[HSEsol] K3AgCrSeO8 (#156) (remark: doubtful: it includes the strain energy of another functional's geometry): mixing enthalpy with respect to P-3m1 K3AgCr2O8 and P-3m1 K3AgSe2O8 = -0.019 meV per atom